ADP (force field) run on hexagonal close-packed Nb (remark: doubtful: it relaxed to a cell whose proportions differ from the given one's by over 8%) finished: energy relative to bcc = 183.6 meV atom⁻¹
LDA run on alpha-Zr (P63/mmc) (remark: doubtful: it includes the strain energy of another functional's geometry) finished: energy relative to bcc = -45.00 meV atom⁻¹
PET-OMAD-S (machine-learned potential) run on hcp K (P63/mmc, hexagonal) finished: energy relative to bcc = -0.08 meV atom⁻¹
EAM (force field) run on Ag (R-3m, rhombohedral) finished: energy relative to bcc = -36.59 meV atom⁻¹